formula & space group & case & theory & remark & result \\
\hline
L21 UNi$_{2}$In & - & biaxially strained by +2.4% in the (001) plane & r²SCAN & - & density of states within about 0.2 eV of the Fermi level 1.446 states/eV per atom; mean Fermi velocity 1.838 10⁵ m/s; energy relative to the unstrained cell 14.43 meV/atom; mean in-plane stress, positive in tension 5.707 GPa \\
tetragonal Co3 Ni2 & P4/mmm & biaxially strained by +2.25% in the (110) plane & GGA-PBEsol & - & density of states within about 0.2 eV of the Fermi level 1.109 states/eV per atom; spin polarisation near the Fermi level -72.26 %; largest spin moment on one atom 1.737 μB; energy relative to the unstrained cell 8.526 meV/atom; mean in-plane stress, positive in tension 5.551 GPa \\
monoclinic Bi1 In1 S2 & C2/m & - & GGA-PBEsol & - & density of states within about 0.2 eV of the Fermi level 0.143 states/eV per atom \\
rhombohedral Al1 Ni2 Pt1 Sc4 & R$\bar{3}$m & (0001)-plane biaxial strain: -1.5%, cell clamped out of plane & r2SCAN+SOC & - & density of states within about 0.2 eV of the Fermi level 0.617 states/eV per atom \\
tetragonal Se3 Si1 Y4 & I4/mmm & - & HSE & - & density of states within about 0.2 eV of the Fermi level 0.276 states/eV per atom \\
orthorhombic Co2 Fe5 Ni1 & Cmm2 & - & DFT-LDA & - & density of states within about 0.2 eV of the Fermi level 1.240 states/eV per atom; spin polarisation near the Fermi level -30.32 %; largest spin moment on one atom 2.364 μB \\
HgGeZn2Te4 & C2/m & on the lattice of HgSnZn2Te4 & GGA-PBEsol & - & density of states within about 0.2 eV of the Fermi level 0.352 states/eV per atom \\
tetragonal Cd1 Hg1 Se1 Te1 & P4/mmm & - & GGA-PBEsol & - & density of states within about 0.2 eV of the Fermi level 0.380 states/eV per atom; mean Fermi velocity 6.815 10⁵ m/s \\
hexagonal In3 Pt1 Sn2 Sr3 & P$\bar{6}$2m & - & DFT-LDA & - & density of states within about 0.2 eV of the Fermi level 0.408 states/eV per atom \\
cubic Co1 Mn2 Sn1 & F$\bar{4}$3m & - & GGA-PBEsol & doubtful & density of states within about 0.2 eV of the Fermi level 1.059 states/eV per atom; mean Fermi velocity 1.019 10⁵ m/s; spin polarisation near the Fermi level 86.65 %; largest spin moment on one atom 2.855 μB \\
cubic Ir1 Ru1 Sc2 & Fm$\bar{3}$m & - & DFT-LDA & - & density of states within about 0.2 eV of the Fermi level 0.421 states/eV per atom; mean Fermi velocity 7.751 10⁵ m/s; shear modulus (Hill average) 81.79 GPa; Young's modulus (Hill average) 213.8 GPa; elastic constant C11 311.0 GPa; elastic constant C12 121.0 GPa \\
HfSn2 & Cmcm & +3% shear strain between [001] and [010] & DFT-LDA & - & density of states within about 0.2 eV of the Fermi level 0.386 states/eV per atom \\